Calculated properties

| Compound | System | Functional | Remark | log₁₀ of the Arrhenius prefactor for the surface reaction starting from the adsorbed state, in s⁻¹, at 400 °C | log10 of the forward rate constant from the adsorbed state (s⁻¹) at 400 °C |
|---|---|---|---|---|---|
| amorphous SiO2 with 4.1×10¹⁴ OH/cm² | reaction [C11H19O2]* + MoCl5 → Cl* + [C11H19O2]MoCl4 at a full inhibitor layer of 2,2,6,6-tetramethyl-3,5-heptanedione (enol) (bound by Hthd + OH* → C11H19O2* + H2O; 1.4 per nm²), 1.45 nm² cell, gas at 10 Pa | transition-state theory on r2SCAN+rVV10 | not checked against measurements; from a constrained structure, not a true saddle; one patch of a glass that a learned potential made; the reference layer relaxed to a lower form; the slab has a lower form; with estimated vibrations | 11.1 | -17.7 |